DFT results

CoAl(110)/LaB6(111) (calcium hexaboride type) interface by r2SCAN+rVV10 => ideal work of separation 2.25 J/m^2, metal–substrate work of adhesion W_a (not exceeding 2σ_metal) 2.25 J/m^2, θ_c 99 deg, interface distance d_int 1.73 Å
Fd-3m HfW2(111)/P-3m1 CaMg2Sb2(0001) by r2SCAN+rVV10 (remark: this method failed a lab check: work of separation) => ideal work of separation 2.68 J/m^2
Im-3m Ta(110) on Cmcm LaRh(010) by r2SCAN+rVV10 => ideal work of separation 2.78 J/m^2, shortest interatomic distance across the interface 2.51 Å, work function difference (Ta minus LaRh) 2.20 eV
F-43m AlAs(100)/I4/mmm SnF4(001) by r2SCAN+rVV10 => ideal work of separation 1.87 J/m^2, shortest interatomic distance across the interface 1.69 Å, interface dipole (ID) -1.62 eV
Cmmm Nb5B6(010)/Fm-3m YP(100) by r2SCAN+rVV10 => ideal work of separation 2.49 J/m^2, shortest interatomic distance across the interface 2.57 Å, work function difference (Nb5B6 minus YP) 0.18 eV
P4/mmm K2PdCl4(111)/P3_121 Se(10-10) by r2SCAN+rVV10 => ideal work of separation 0.17 J/m^2, shortest interatomic distance across the interface 3.24 Å, interface dipole (ID) 0.01 eV
I-42d CuGaTe2(110)/F-43m ZnTe(110) by r2SCAN+rVV10 => work of separation W_sep 0.90 J/m^2, shortest interatomic distance across the interface 2.55 Å, interfacial dipole step Δ_dip 0.04 eV
P-31c Ti6O(10-10)/P6_3mc ZnO(10-10) by r2SCAN+rVV10 (remark: this method failed a lab check: work of separation) => ideal work of separation 3.24 J/m^2
Fm-3m TmN(100) on I-42m Cu2HgSiTe4(110) by r2SCAN+rVV10 => ideal work of separation 0.93 J/m^2, shortest interatomic distance across the interface 1.88 Å, interface dipole (ID) -2.20 eV
Fm-3m Au(111)/Fm-3m PtSn2(111) by r2SCAN+rVV10 => ideal work of separation 1.73 J/m^2, shortest interatomic distance across the interface 2.59 Å, work function difference (Au minus PtSn2) 0.87 eV
P2_13 PdGa(111)/P6_3/mmc BN(0001) by r2SCAN+rVV10 (remark: this method failed a lab check: work of separation) => ideal work of separation 0.55 J/m^2
F-43m GaN(111)A/F-43m BP(111)B, fit 3 by r2SCAN+rVV10 => work of separation W_sep 4.56 J/m^2, shortest interatomic distance across the interface 1.73 Å, interfacial dipole step Δ_dip -0.54 eV